Simulation summary

At the PBEsol level, Li₂Sc₃O₅ (C2/m, monoclinic) shows a volume of 10.0 Å³/atom.
At the r2SCAN level, ScPdH (P4/mmm, tetragonal) shows a volume of 12.8 Å³/atom.
At the r2SCAN+rVV10 level, MgMnI₄ (R-3m, rhombohedral) shows a volume of 33.9 Å³/atom.
According to r2SCAN, Na2PtCuH6 (Fm-3m) has a volume of 9.0 Å³/atom.
According to r2SCAN, Tl₄BaV₂O₈ (I422, tetragonal) has a volume of 19.9 Å³/atom.
According to r2SCAN, Tl2YSbS4 (R-3m) has a volume of 26.1 Å³/atom.
According to r2SCAN+rVV10, ThPo (P-6m2, hexagonal) has a volume of 33.4 Å³/atom.
At the r2SCAN level, Y₃Sb₅O₁₂ (I-43m, cubic) shows a volume of 15.7 Å³/atom.
At the r2SCAN+rVV10 level, Tl₂Po₂O₅ (I-4m2, tetragonal) shows a volume of 19.4 Å³/atom.
According to r2SCAN, Zr₃CdO (Pm-3m, cubic) has a volume of 18.0 Å³/atom.
According to HSE06, Ca₂SnS₃ (P2₁/c, monoclinic) has a volume of 24.0 Å³/atom.
At the PBE level, Hf2TaN4 (Cmmm) shows a volume of 12.8 Å³/atom.